Simulation summary

Task: estimate the PBEsol result for delta′-NbN [P63/mmc] (+1.6% biaxial strain in the (0001) plane).
Answer: density of states within about 0.2 eV of the Fermi energy 0.229 states/eV per atom, average band velocity magnitude at E_F 4.777 10⁵ m/s, energy difference ΔE with respect to the unstrained lattice 11.86 meV/atom and average in-plane stress (tensile positive) 11.19 GPa

Q: What does r2SCAN give for Pt4CoAl3 [P3m1]?
A: The density of states within about 0.2 eV of the Fermi energy is 0.403 states/eV per atom, the spin polarisation of the electronic states near the Fermi level is -5.37 % and the maximum site-projected spin moment is 1.611 Bohr magnetons.

Q: What does LDA (VWN) give for CuF6InRb2 [Fm-3m, No. 225]?
A: The density of states within about 0.2 eV of the Fermi energy is 0.450 states/eV per atom.

Q: What does PBE+D3 give for AlAuCl4 [R-3m, No. 166]?
A: The density of states within about 0.2 eV of the Fermi energy is 1.095 states/eV per atom.

Q: What does PBEsol give for CaAgO2 [Cmme] (+1.2% uniaxial strain along [001])?
A: The density of states within about 0.2 eV of the Fermi energy is 0.183 states/eV per atom, the energy difference ΔE with respect to the unstrained lattice is 0.531 meV/atom and the applied uniaxial stress (σ > 0 for tension) is 1.326 GPa.

Q: What does PBEsol give for HoRu2Sn2 [I4/mmm, No. 139]?
A: The density of states within about 0.2 eV of the Fermi energy is 1.255 states/eV per atom, the spin polarisation of the electronic states near the Fermi level is -52.19 % and the maximum site-projected spin moment is 3.558 Bohr magnetons.

Task: estimate the PBE result for a 2D form of HfPtS2Te2 (in-plane uniaxial ε = +3%, ⊥ shortest lattice translation, other dimensions kept constant) (remark: doubtful).
Answer: density of states within about 0.2 eV of the Fermi energy 0.195 states/eV per atom

Task: estimate the WC result for CrHfN2 [P-3m1, No. 164].
Answer: density of states within about 0.2 eV of the Fermi energy 0.318 states/eV per atom, average band velocity magnitude at E_F 3.908 10⁵ m/s, spin polarisation of the electronic states near the Fermi level 21.83 % and maximum site-projected spin moment 2.217 Bohr magnetons

Task: estimate the PBEsol result for Ru2Co [P-3m1] (on the lattice of Ru2Pt).
Answer: density of states within about 0.2 eV of the Fermi energy 1.147 states/eV per atom, spin polarisation of the electronic states near the Fermi level -13.89 %, maximum site-projected spin moment 1.725 Bohr magnetons, free-carrier plasma energy averaged over all directions 5.927 eV, ω_p (basal plane) 6.394 eV and ħω_p,c 4.860 eV

Q: What does r2SCAN give for Ni2Ru3 [P-3m1, No. 164]?
A: The density of states within about 0.2 eV of the Fermi energy is 1.121 states/eV per atom.

Q: What does r2SCAN give for CaSn [Cmcm, No. 63]?
A: The density of states within about 0.2 eV of the Fermi energy is 0.416 states/eV per atom and the temperature of fusion (T_fus) is 1318 K.
Experimentally, it has a melting point of 1260 K.

Q: What does PBEsol give for Ni2Pd3PtSi3 [Amm2, No. 38]?
A: The density of states within about 0.2 eV of the Fermi energy is 0.217 states/eV per atom.

Task: estimate the LDA result for CO2Ti2 [I4/mmm, No. 139] (P = 6 GPa) (remark: doubtful).
Answer: density of states within about 0.2 eV of the Fermi energy 0.129 states/eV per atom

Task: estimate the PBEsol result for GeSi4Sn3 [Cm, No. 8] (+2% strain along [100], no Poisson relaxation).
Answer: density of states within about 0.2 eV of the Fermi energy 0.040 states/eV per atom, energy difference ΔE with respect to the unstrained lattice 3.657 meV/atom and applied uniaxial stress (σ > 0 for tension) 2.337 GPa

Q: What does MS2 give for SnTaTe6Ti [P3m1, No. 156] (P = 4 GPa)?
A: The density of states within about 0.2 eV of the Fermi energy is 0.540 states/eV per atom.

Q: What does PBE give for Fe5Mn2Ni [Amm2, No. 38]?
A: The density of states within about 0.2 eV of the Fermi energy is 1.541 states/eV per atom, the spin polarisation of the electronic states near the Fermi level is 1.94 % and the maximum site-projected spin moment is 2.117 Bohr magnetons.

Task: estimate the PBEsol result for Hf2CoNi3Si4 [C222].
Answer: density of states within about 0.2 eV of the Fermi energy 0.556 states/eV per atom, spin polarisation of the electronic states near the Fermi level 2.18 % and maximum site-projected spin moment 0.513 Bohr magnetons

Q: What does PW91 give for γ-TiAl [P4/mmm]?
A: The density of states within about 0.2 eV of the Fermi energy is 0.892 states/eV per atom and the average band velocity magnitude at E_F is 3.721 10⁵ m/s.

Q: What does PBEsol give for Ga3Y [Pm-3m, No. 221]?
A: The density of states within about 0.2 eV of the Fermi energy is 0.402 states/eV per atom.

Task: estimate the PBE result for Ru3Ta [Pm-3m, No. 221].
Answer: density of states within about 0.2 eV of the Fermi energy 1.134 states/eV per atom, average band velocity magnitude at E_F 4.762 10⁵ m/s, VRH shear modulus G 129.3 GPa, VRH Young's modulus 335.7 GPa, C11 390.9 GPa and C12 220.4 GPa

Task: estimate the PBE result for CuZr [Cm, No. 8] (-2.4% biaxial strain parallel to (100)).
Answer: density of states within about 0.2 eV of the Fermi energy 0.956 states/eV per atom

Q: What does optB88-vdW give for InS4Sb [Cmmm, No. 65] (P = 6 GPa) (remark: doubtful)?
A: The density of states within about 0.2 eV of the Fermi energy is 0.157 states/eV per atom.

Task: estimate the r2SCAN+rVV10 result for BP2Sc [P-3m1, No. 164] (P = 7.5 GPa).
Answer: density of states within about 0.2 eV of the Fermi energy 0.234 states/eV per atom

Q: What does MS2 give for MnP-type NiSi [Pnma, No. 62] (-1% [010] uniaxial strain)?
A: The density of states within about 0.2 eV of the Fermi energy is 0.251 states/eV per atom.

Q: What does PBEsol give for CGePbSi [R3m, No. 160] (P = 8 GPa)?
A: The density of states within about 0.2 eV of the Fermi energy is 0.332 states/eV per atom and the average band velocity magnitude at E_F is 10.09 10⁵ m/s.

Task: estimate the PBE result for AuCuO2 [R-3m, No. 166].
Answer: density of states within about 0.2 eV of the Fermi energy 0.498 states/eV per atom and average band velocity magnitude at E_F 3.221 10⁵ m/s

Task: estimate the LDA result for FeMn5Sn2 [Amm2, No. 38].
Answer: density of states within about 0.2 eV of the Fermi energy 1.101 states/eV per atom, spin polarisation of the electronic states near the Fermi level 2.46 % and maximum site-projected spin moment 2.118 Bohr magnetons

Task: estimate the PBE result for AgZn [P4/mmm] (started as Cmmm).
Answer: density of states within about 0.2 eV of the Fermi energy 0.242 states/eV per atom

Task: estimate the rev-vdW-DF2 result for Hf2ZrTi2N5 [Cm] (+2.4% biaxial strain in the (010) plane).
Answer: density of states within about 0.2 eV of the Fermi energy 0.409 states/eV per atom

Q: What does PBE give for N4Nb3Zr [R-3m, No. 166] (P = 4 GPa) (remark: doubtful)?
A: The density of states within about 0.2 eV of the Fermi energy is 0.453 states/eV per atom.

Task: estimate the PBE result for CoSiTi [P-62m, No. 189].
Answer: density of states within about 0.2 eV of the Fermi energy 0.730 states/eV per atom

Task: estimate the PBEsol result for IrNiGe [P63/mmc].
Answer: density of states within about 0.2 eV of the Fermi energy 0.514 states/eV per atom